First-principles data

Within r2SCAN+U, Y18MnMo5O36 (P-3, trigonal) (remark: the magnetic order is undecided) is found to have a μ_0M_s of 0.04 T and a min(E_non-FM) − EFM of 0.0 meV per magnetic atom.

CaFe2O4 (Cmcm) was studied in r2SCAN+U, where its μ_0M_s equals 0.00 T and its min(E_non-FM) − EFM equals -110 meV per magnetic atom.

Within r²SCAN, Sc17Ti4Ta4C21 (P-1, triclinic) (remark: the magnetic order is undecided) is found to have a μ_0M_s of 0.05 T and a spin polarization ratio at the Fermi energy (absolute value) of 73 %.

Within r²SCAN, iron monoaluminide (FeAl) (P4/mmm, tetragonal) is found to have a μ_0M_s of 0.00 T, a spin polarization ratio at the Fermi energy (absolute value) of 0.00 % and a min(E_non-FM) − EFM of -180 meV per magnetic atom.

Within r²SCAN, MnGa3Nb11WO36 (P1, triclinic) (remark: the magnetic order is undecided) is found to have a μ_0M_s of 0.10 T.

vanadium monoxide (VO) (Pmmn, orthorhombic) was studied in r2SCAN+U, where its μ_0M_s equals 0.00 T and its min(E_non-FM) − EFM equals -329 meV per magnetic atom.

LiCa2CeSeS3 (Pnma, orthorhombic) was studied in r²SCAN (remark: the magnetic order is undecided), where its μ_0M_s equals 0.00 T.

Mn6VSi11O30 (P1, triclinic) was studied in r2SCAN+U (remark: the magnetic order is undecided), where its μ_0M_s equals 0.27 T and its min(E_non-FM) − EFM equals -2 meV per magnetic atom.